Simulation summary

Calculations on In2O2ICl [Pmm2] with r²SCAN+rVV10, averaged at 300 K yield a mean hole effective mass m_h* of 0.56 m_e. With r²SCAN+D4, averaged at 300 K, we obtain for MoP₂Se₂ [P6₃/mmc, #194] a mean hole effective mass m_h* of 0.92 m_e. Calculations on Cd₂LaSbO₆ [R3̄, #148] with r²SCAN, averaged at 300 K yield a mean hole effective mass m_h* of 2.84 m_e. With r²SCAN, averaged at 300 K, we obtain for InCuBaSe₃ [Cmcm, #63] a mean hole effective mass m_h* of 1.46 m_e. With r²SCAN+rVV10, averaged at 300 K, we obtain for Mn4Se3S [R-3m] a mean hole effective mass m_h* of 0.39 m_e. With r²SCAN, averaged at 300 K, we obtain for AlInTeO₆ [P312, #149] a mean hole effective mass m_h* of 5.063 m_e. With r²SCAN, averaged at 300 K, we obtain for ilmenite sodium antimonate [R3̄, #148] a mean hole effective mass m_h* of 9.94 m_e. Calculations on Sr₂GaTaO₆ (strontium gallium tantalate) [Fm3̄m, #225] with r²SCAN, averaged at 300 K yield a mean hole effective mass m_h* of 1.88 m_e. Calculations on HgIn₂Se₄ (mercury indium selenide) [P2₁/m, #11] with a calculation of effective masses (r²SCAN on HSE06+D3's structure, without spin-orbit coupling) yield a mean hole effective mass m_h* of 0.49 m_e, an electron density-of-states effective mass of 0.10 m_e, a minimum directional electron effective mass of 0.10 m_e, a m*_e along the heaviest axis of 0.13 m_e, an interband spacing to the next-higher band at the electron band edge of 0.85 eV and a hole density-of-states effective mass of 1.15 m_e. Calculations on Nb₃LiI₈ [P3m1, #156] with r²SCAN+D4, averaged at 300 K yield a mean hole effective mass m_h* of 2.72 m_e. With r²SCAN+rVV10, averaged at 300 K, we obtain for ZrSe₂S [P2₁/m, #11] a mean hole effective mass m_h* of 1.38 m_e. With r²SCAN, averaged at 300 K, we obtain for ilmenite-type TiSnO3 [R-3] a mean hole effective mass m_h* of 0.48 m_e. Calculations on Y₄N₂S₃ [C2/m, #12] with r²SCAN+rVV10, averaged at 300 K yield a mean hole effective mass m_h* of 0.79 m_e. With r²SCAN, averaged at 300 K, we obtain for Ga₃AsS₃ [Amm2, #38] a mean hole effective mass m_h* of 1.23 m_e. Calculations on SrBi2O4 [C2/m] with PBEsol, averaged at 300 K yield a mean hole effective mass m_h* of 2.46 m_e. Calculations on Cr₂FeSe₄ [C2/m, #12] with r²SCAN, averaged at 300 K yield a mean hole effective mass m_h* of 1.45 m_e. Calculations on LaCdI5 [C2/m] with a calculation of effective masses (r²SCAN on HSE06+D3's structure, without spin-orbit coupling) yield a mean hole effective mass m_h* of 1.17 m_e, an electron density-of-states effective mass of 1.15 m_e, a minimum directional electron effective mass of 0.76 m_e, a m*_e along the heaviest axis of 5.97 m_e, an interband spacing to the next-higher band at the electron band edge of 0.22 eV and a hole density-of-states effective mass of 3.02 m_e. With r²SCAN, averaged at 300 K, we obtain for SrSiN₂ [P2₁/c, #14] a mean hole effective mass m_h* of 1.23 m_e. With r²SCAN, averaged at 300 K, we obtain for trigonal indium sulfide a mean hole effective mass m_h* of 0.89 m_e. Calculations on MnGa₂Se₄ (manganese gallium selenide) [I4̄, #82] with r²SCAN+rVV10, averaged at 300 K yield a mean hole effective mass m_h* of 1.68 m_e. Calculations on Li2PbO3 [C2/c] with r²SCAN, averaged at 300 K yield a mean hole effective mass m_h* of 1.641 m_e. With r²SCAN+rVV10, averaged at 300 K, we obtain for Al₂InN₃ [Cmc2₁, #36] a mean hole effective mass m_h* of 1.60 m_e. With r²SCAN+rVV10, averaged at 300 K, we obtain for CaNH (calcium imide) [R3m, #160] a mean hole effective mass m_h* of 0.82 m_e. With r²SCAN+rVV10, averaged at 300 K, we obtain for ThLi₂N₂ [P3̄m1, #164] a mean hole effective mass m_h* of 0.88 m_e.